DFT results

wurtzite GaN [P63mc], Mn on Ga's site next to interstitial N, charge +1, spin 2, about Cs symmetry, nucleus: Ga with 4 N at 1.94 to 1.97 Å, 3.16 Å from the atom with the most spin, mean of 2 alike | HSE06 (remark: a state with opposed spins is lower; not HSE06's ground state; the isotropic part lacks core polarization) | ⁶⁹Ga A-tensor eigenvalue of least magnitude: 11.3 MHz | ⁶⁹Ga principal hyperfine coupling constant (second largest in magnitude): 11.7 MHz | largest-magnitude principal value of the ⁶⁹Ga hyperfine tensor: 13.5 MHz
beta-Ga2O3 [C2/m], complex of a sulfur substitutional on oxygen and a sulfur substitutional on oxygen (S(O)–S(O)), charge +1, spin 1/2, on the O site with 3 Ga at a mean 1.91 Å and the O site with 3 Ga at a mean 1.91 Å, about Ci symmetry, nucleus: Ga with 4 O at 1.83 to 1.86 Å, 4.77 Å from the atom with the most spin, mean of 2 alike | HSE06 (remark: this charge is never the stable one; the isotropic part lacks core polarization) | ⁶⁹Ga A-tensor eigenvalue of least magnitude: 11.6 MHz | ⁶⁹Ga principal hyperfine coupling constant (second largest in magnitude): 11.8 MHz | largest-magnitude principal value of the ⁶⁹Ga hyperfine tensor: 15.3 MHz